r²SCAN+rVV10 predicts that the SnO₂(101)–Cu₃Au(111) interface (remark: this method failed a lab check: a work of adhesion's change between two substrates) has an ideal work of separation of 1.53 J/m2, an adhesion work (no more than twice the surface energy of the metal) of 1.53 J/m2 and a θc of 93 °.
r²SCAN+rVV10 gives NaI(100) (Fm3̄m) on TiO₂(100) (P4₂/mnm) an ideal work of separation of 0.45 J/m2, a shortest nearest-neighbour distance across the interface of 2.33 Å and an interface dipole of -0.49 eV.
r2SCAN gives VB deposited on Ga₂AsSb(001) an interfacial energy σ of 2.12 J/m2.
r2SCAN gives TiC on InGaAs2(001) an interfacial energy σ of 0.79 J/m2.
r²SCAN+rVV10 predicts that Sr₂TiO₄(110) (I4/mmm) on CdS(112̄0) (P6₃mc) has an ideal work of separation of 0.77 J/m2, a shortest nearest-neighbour distance across the interface of 2.22 Å and an interface dipole of -0.97 eV.
r²SCAN+rVV10 with HSE06 band edges gives MgO(100) (Fm3̄m) grown on KHgF₃(100) (Pm3̄m) a valence band lineup (MgO measured from KHgF₃) of 0.96 eV and a conduction band lineup (MgO measured from KHgF₃) of 5.48 eV.
r²SCAN+rVV10 predicts that HfTe₅(010) (Cmcm) on NiMnSb(111) (F4̄3m) has an ideal work of separation of 1.54 J/m2, a shortest nearest-neighbour distance across the interface of 2.48 Å and a work function difference (HfTe₅ minus NiMnSb) of 0.99 eV.
r2SCAN predicts that RuB₂ deposited on Ge(111) has an interfacial energy σ of 1.46 J/m2.
HSE06 predicts that calcium stannate in Pnma, orthorhombic has a calculated band gap with SOC of 4.22 eV. In experiments on CaSnO3 (Pnma), the band gap is 4.4 eV (orthorhombic perovskite).
r²SCAN+rVV10 with HSE06 band edges predicts that B₆O(101̄1) (R3̄m) covered by Ti₂AlN(0001) (P6₃/mmc) (remark: this method failed a lab check: a barrier's change between two metals on one substrate) has an electron barrier height of 0.21 eV and a hole barrier height of 2.60 eV.
r²SCAN+rVV10 gives P42/nmc HfO2(001), distorted by relaxation, on Fm-3m ZrN(100) (remark: this method missed its lab check) a bulk-crystal DC dielectric constant of the film material in the thickness direction of 16.9 and a high-frequency relative permittivity ε∞ of the film's bulk crystal along the interface normal of 4.48.
r²SCAN+rVV10 predicts that Fm-3m NdSe(100) on P-3m1 Ni2In3(01-11) has an ideal work of separation of 1.35 J/m2, a shortest nearest-neighbour distance across the interface of 2.67 Å and a work function difference (NdSe minus Ni₂In₃) of -1.58 eV.
HSE06 + SOC gives the GaP/InₓAl₁₋ₓP (x = 0.375) heterojunction on a (001) GaP substrate a conduction band lineup (In₀.₃₇₅Al₀.₆₂₅P measured from GaP) of -0.463 eV, a valence band lineup (GaP measured from In₀.₃₇₅Al₀.₆₂₅P) of 0.190 eV, a calculated bandgap of GaP of 2.218 eV and a calculated bandgap of In₀.₃₇₅Al₀.₆₂₅P of 1.945 eV.
r²SCAN with HSE06 band edges predicts that Fe deposited on 4H-SiC(0001̄) (remark: this method failed its lab check) has an electron barrier height of 1.14 eV and a hole barrier height of 2.00 eV.
r²SCAN with HSE06 band edges predicts that Pd₂Ga deposited on α-Ga₂O₃(0001) (remark: this method failed its lab check) has an electron barrier height of 1.67 eV and a hole barrier height of 2.95 eV.
r²SCAN+rVV10 gives the 2D heterostructure GaSe/SnSe₂ a binding energy Eb of 12.30 meV/Å², a van der Waals gap of 3.582 Å and an interface dipole of -0.047 eV.
r²SCAN+rVV10 predicts that SrGa₄(112) (I4/mmm) on HfS₂(0001) (P3̄m1) (remark: this method failed a lab check: work of separation) has an ideal work of separation of 0.62 J/m2.
r2SCAN gives Si→Ga substitution at the TiSi(001)/Si(111) junction interface (1.95 x 10^14 cm^-2) (remark: the contact is strongly strained; an idealized interface; this method failed its lab check) an energy change on moving the impurity from the main interface site to the Si site in the bulk of TiSi of 0.52 eV.
r2SCAN predicts that HfN on ZnSe(001) has an interfacial energy σ of 0.65 J/m2.
r2SCAN predicts that the a-Si₀.₇Zn₀.₃O₁.₇/1L-WS₂ interface (remark: a learned potential made the glass; this method failed its lab check) has a dielectric layer mass density of 2.815 g cm⁻³ and an insulator's high-frequency relative permittivity ε∞ of 2.365.
r²SCAN+rVV10 with dielectric-dependent hybrid r²SCAN band edges gives CdTe(100) (F4̄3m) grown on AgI(100) (F4̄3m), coincidence cell 2 (remark: not checked against measurements) a valence band lineup (CdTe measured from AgI) of 0.17 eV and a conduction band lineup (CdTe measured from AgI) of -1.18 eV.
r2SCAN predicts that Cr deposited on ZnTe(001) has an interfacial energy σ of 2.08 J/m2.
r2SCAN gives TiAl3 on Si(110) an interfacial energy σ of 0.92 J/m2.
r²SCAN+rVV10 gives Pm-3m TiTc(100) on P-3m1 SnS2(0001) (remark: this method failed a lab check: work of separation) an ideal work of separation of 4.17 J/m2.
r²SCAN+rVV10 with HSE06 band edges predicts that Al₂O₃(011̄2) (R3̄c) grown on TaBO₄(110) (I4₁/amd) has a valence band lineup (Al₂O₃ measured from TaBO₄) of 0.06 eV and a conduction band lineup (Al₂O₃ measured from TaBO₄) of 2.96 eV.
r²SCAN+rVV10 predicts that the 2D heterostructure PtTe₂/WTeS has a binding energy Eb of 16.28 meV/Å², a van der Waals gap of 3.531 Å and an interface dipole of -0.136 eV.
r²SCAN+rVV10 with HSE06 band edges predicts that B(011̄2) (R3̄m) covered by MoSi₂(001) (I4/mmm) (remark: this method failed a lab check: a barrier's change between two metals on one substrate) has an electron barrier height of 1.56 eV and a hole barrier height of 0.49 eV.
r²SCAN+rVV10 predicts that HfO₂(110) (Fm3̄m) (distorted by relaxation) on TiAl(101) (P4/mmm), which rearranged (remark: this method missed its lab check) has an out-of-plane ε∞ of the film of 4.94.
r²SCAN+rVV10 predicts that CuAl₂(101) (I4/mcm) on YScO₃(001) (Pnma) has a shortest nearest-neighbour distance across the interface of 1.79 Å and an interface dipole of 2.27 eV.
r²SCAN+rVV10 gives the YVO₄(110)–Cu(001) interface an interlayer distance at the interface of 1.72 Å.
r²SCAN+rVV10 gives LiRhO₂(101̄4) (R3̄m) on PtGeSe(010) (Pca2₁) an ideal work of separation of 1.13 J/m2, a shortest nearest-neighbour distance across the interface of 2.34 Å and an interface dipole of -1.02 eV.
r²SCAN+rVV10 with HSE06 band edges predicts that AgAlTe₂(110) (I4̄2d) grown on AgGaTe₂(110) (I4̄2d) (remark: not checked against measurements) has a valence band lineup (AgAlTe₂ measured from AgGaTe₂) of -0.28 eV and a conduction band lineup (AgAlTe₂ measured from AgGaTe₂) of 0.62 eV.